Compound  Symmetry  experimental value  Functional  Result
PbBr2  Fm-3m  PbBr2 (Pnma): static permittivity = 43.7 (radio-frequency, at wavelength 130.4 (unit not stated))  r²SCAN+rVV10  static relative permittivity 33.2
Nb2OS5  P-1  -  r²SCAN+rVV10  mass per unit volume 4.11 g/cm^3; E_coh per atom 5.11 eV per atom
LiLuTe6  Pm-3m  -  r²SCAN+rVV10  formation enthalpy -0.51 eV per atom
K2ZnTe2  Ibam  -  r²SCAN, of the electrons alone, at long wavelengths  Δn 0.221; refraction index 2.130
YRh2In  Fm-3m  -  phonons alone in r²SCAN, at 300 K  r2SCAN electron mean free path at 300 K 27.3 nm
K2BaO2  P-3m1  -  DFT (r2SCAN)  calculated min. direct gap 3.13 eV
α-BeH2  Ibam  -  hybrid DFT (HSE06)  calculated bandgap 6.72 eV
RbP4O6Br  P6/mmm  -  r²SCAN+rVV10  atomic volume 15.8 Å³ per atom
NbOBr2  C2  -  derived from a switching path (energies and Berry phases in r²SCAN+rVV10)  ratio of the ideal switching field to the depolarizing field P/ε0 0.47 %; polar-state well depth divided by the polarisation reversal barrier 100 %
Cs2H6TeO6Cl2  P21/c  -  DFT (r2SCAN)  formation enthalpy -1.32 eV per atom
SbSeBr  Pnma  -  r²SCAN+D4 with independent particles and HSE06's gap  variation of the optical absorption onset with polarisation 0.22 eV
RbTeO2F  P2_1/m  -  hybrid DFT (HSE06)  calculated min. direct gap 4.39 eV
MoO3  Pmc21  MoO3 (Pnma): electronic permittivity = 5.7  DFT (r2SCAN)  ε_∞ 5.32
RbBi5Te8  C2/m  -  r²SCAN+rVV10  net magnetization 0.00 μ_B/atom
Ba9Ca3La4Sb12  R3  -  r²SCAN+rVV10  formation enthalpy -1.35 eV per atom
SrCaHgSbAs  Cmc2_1  -  r²SCAN with spin-orbit coupling  r²SCAN conduction-band-edge Rashba constant 1.20 eV Å; proportion of conduction band edge spin polarization along one axis, r2SCAN meta-GGA 91 %; overall uniaxial spin fraction at the conduction band minimum in r²SCAN 90 %; valley splitting at the valence band maximum (r2SCAN) 0.000 meV